According to HSE06 hybrid DFT, Sn2Pb3STe4 (C2/m) has a theoretical band gap of 0.67 eV.